r2SCAN meta-GGA run on LiBiSeS (#160) finished: S 3p-band center vs. VBM (occupied states) = -2.30 eV